DFT results

Compound; System; Theory; Remark; Interfacial Ti–La contact density (Ti in the film, La in the electrode) [per nm²]; Shortest contact distance between film Ti and electrode La atoms [Å]; ⟨d⟩ of Ti(film)–La(electrode) contacts [Å]; Interfacial Ba–La contact density (Ba in the film, La in the electrode) [per nm²]; Shortest contact distance between film Ba and electrode La atoms [Å]; ⟨d⟩ of Ba(film)–La(electrode) contacts [Å]
shorted BaTiO3 FeCAP (P4mm phase, (001) orientation) with LaO-terminated LaNiO3(001) on both sides; 17 cation planes thick, ending in TiO2, cubic perovskite LaNiO3 strained to fit the film, abrupt single-domain model, at the interface that the polarization points away from; r2SCAN+rVV10; not checked against measurements; 25.4; 3.47; 3.47; 6.4; 4.05; 4.05